Simulation summary

α-cristobalite SiO2(101) with a trimethylsiloxy grafting density of 2.4 nm⁻² and 2.4 OH groups per nm², band of the O-H stretch of weakly hydrogen-bonded OH bonded to Si (one mode per cell), cell area 1.6 nm²
functional: rev-vdW-DF2
remark: such values missed their lab check in r2SCAN+rVV10; one of several forms of this termination
harmonic frequency: 3665 cm^-1